TASK run on N1 O1 V1 in P21/c finished: hole mass (harmonic mean over directions) = 0.852 m_e
PBEsol run on Cd3Mg3S2Se4 in P3m1 finished: hole mass (harmonic mean over directions) = 0.431 m_e, shear modulus (Hill average) = 15.37 GPa, Young's modulus (Hill average) = 41.97 GPa, elastic constant C11 = 74.40 GPa, elastic constant C12 = 44.34 GPa
PBEsol run on BaCaSiS4 in P21/m finished: hole mass (harmonic mean over directions) = 0.811 m_e, highest zone-centre vibration of the computed cell = 554.2 cm⁻¹
PBEsol run on Ag1 Ga2 Li1 Te4 in I-4 finished: hole mass (harmonic mean over directions) = 0.250 m_e, shear modulus (Hill average) = 15.17 GPa, Young's modulus (Hill average) = 40.15 GPa, elastic constant C11 = 51.56 GPa, elastic constant C12 = 30.06 GPa
PBEsol run on TiAuIn in F-43m finished: hole mass (harmonic mean over directions) = 0.964 m_e, shear modulus (Hill average) = 46.19 GPa, Young's modulus (Hill average) = 122.7 GPa, elastic constant C11 = 164.3 GPa, elastic constant C12 = 96.41 GPa
mBJ run on Cd2 Mg1 O6 Zn3 in P3m1 finished: hole mass (harmonic mean over directions) = 1.345 m_e
r2SCAN run on Ga2SSe2 in Cm finished: hole mass (harmonic mean over directions) = 0.818 m_e
r²SCAN+D4 run on Al2 Ba2 Mg1 O6 in R-3m finished: hole mass (harmonic mean over directions) = 1.224 m_e, highest zone-centre vibration of the computed cell = 919.2 cm⁻¹
PBEsol run on Ba2Ag2SeTeH2 in P4mm (remark: doubtful) finished: hole mass (harmonic mean over directions) = 0.706 m_e
r2SCAN run on SnTaAsO6 in P312 finished: hole mass (harmonic mean over directions) = 1.500 m_e
r²SCAN+D3(BJ) run on Cd1 Ga2 Hf1 O6 in P-3m1 (remark: doubtful) finished: hole mass (harmonic mean over directions) = 2.031 m_e
PBEsol run on Be4 S3 Se3 Zn2 in P3m1 finished: hole mass (harmonic mean over directions) = 0.453 m_e, shear modulus (Hill average) = 44.98 GPa, Young's modulus (Hill average) = 113.7 GPa, elastic constant C11 = 139.4 GPa, elastic constant C12 = 51.12 GPa